Calculated properties

Calculations on the reaction N-H* + MoCl5 → N-MoCl4* + HCl at a full inhibitor layer of trichloro(propyl)silane (bound by Si(nPr)Cl3 + H* → SiC3H7Cl2* + HCl; 2.6 per nm²), less one molecule per cell, on a-Si3N4 with 4.3 NH2/nm² and 4.3 NH/nm² (supercell area 1.16 nm², p_gas = 10 Pa) with transition-state theory on optB88-vdW//r²SCAN+rVV10 (remark: not checked against measurements; from a constrained structure, not a true saddle; its edge-sharing tetrahedra may be unusually reactive; one patch of a glass that a learned potential made; the separated products may be too high; the slab has a lower form; with estimated vibrations) yield a log₁₀ of the net reaction rate per surface site (s⁻¹) at 250 °C, side reactions ignored of -6.0, a log₁₀ of the net reaction rate per surface site (s⁻¹) at 400 °C, side reactions ignored of -5.1 and a log₁₀ of the net reaction rate per surface site (s⁻¹) at 550 °C, side reactions ignored of -4.6.